Calculated properties

HSE06 gives MgHf$_{2}$Ti (P4/mmm, #123) a frequency of the lowest Γ-point optical mode (negative values denote imaginary frequencies) of 79.75 1/cm. rVV10 predicts that UNI (P4/nmm, #129) has a frequency of the lowest Γ-point optical mode (negative values denote imaginary frequencies) of 57.74 1/cm. SOGGA gives InCu (P63/mmc) (at 5 GPa) a frequency of the lowest Γ-point optical mode (negative values denote imaginary frequencies) of 119.6 1/cm. rigid-ion Morse (force field) predicts that Ruddlesden-Popper Ba2SnO4 (I4/mmm) (+1.5% shear strain between [001] and [100]) has a frequency of the lowest Γ-point optical mode (negative values denote imaginary frequencies) of 86.58 1/cm. r2SCAN predicts that In$_{3}$Al$_{2}$As$_{5}$ (R3m, #160) (+4.5% axial strain in the [0001] direction) has a frequency of the lowest Γ-point optical mode (negative values denote imaginary frequencies) of 35.98 1/cm. PBEsol predicts that Tl$_{2}$CdF$_{4}$ (I4/mmm, #139) (constrained to the Tl$_{2}$ZnF$_{4}$ lattice) has a frequency of the lowest Γ-point optical mode (negative values denote imaginary frequencies) of -92.27 1/cm, a relative permittivity ε$_{r}$ (electronic contribution, averaged over directions) of 3.808, a directionally averaged long-wavelength refractive index of 1.951 and a signed birefringence (n$_{ε}$ − n$_{ω}$) of 0.014. r2SCAN predicts that Ga3AlN3As (Pm) (+2.4% biaxial strain in the (001) plane, other dimensions held) has a frequency of the lowest Γ-point optical mode (negative values denote imaginary frequencies) of 78.14 1/cm. HSE06 predicts that BeHgZn3S3Te2 (#8) has a frequency of the lowest Γ-point optical mode (negative values denote imaginary frequencies) of 30.61 1/cm. PET-OMAD-S (machine-learned potential) gives Hg2Zn3S2Te3 (R3m) (+3% shear strain between [1-100] and [11-20]) a frequency of the lowest Γ-point optical mode (negative values denote imaginary frequencies) of 17.05 1/cm. PBEsol gives Ca$_{4}$TiN$_{4}$ (P$\bar{1}$, #2) a frequency of the lowest Γ-point optical mode (negative values denote imaginary frequencies) of 89.97 1/cm. PBEsol predicts that HfAg$_{2}$Au (I4/mmm, #139) has a frequency of the lowest Γ-point optical mode (negative values denote imaginary frequencies) of 102.8 1/cm. HISS gives MoPt2 (Immm) (-1.6% biaxial strain in the (100) plane) a frequency of the lowest Γ-point optical mode (negative values denote imaginary frequencies) of 122.6 1/cm. r2SCAN predicts that In$_{3}$P$_{2}$As (P6$_{3}$mc, #186) has a frequency of the lowest Γ-point optical mode (negative values denote imaginary frequencies) of 31.08 1/cm, an average κ$_{L}$ at 300 K of 34.62 W/m·K, a κ$_{L}$ (⊥ c, 300 K) of 37.35 W/m·K, a lattice thermal conductivity parallel to c (300 K) of 29.16 W/m·K and a κ$_{l}$,avg (300 K, no isotope scattering) of 34.72 W/m·K. GFN1-xTB (tight binding) predicts that Si5C (P-6m2) (-3% uniaxial strain along [1-100]) has a frequency of the lowest Γ-point optical mode (negative values denote imaginary frequencies) of 59.56 1/cm. PBEsol gives AgCuC$_{2}$ (C2/m, #12) a frequency of the lowest Γ-point optical mode (negative values denote imaginary frequencies) of 118.5 1/cm. HSE06 predicts that La4Cu3Ge (Pmm2) (+2.4% biaxial strain in the (001) plane) has a frequency of the lowest Γ-point optical mode (negative values denote imaginary frequencies) of 28.07 1/cm.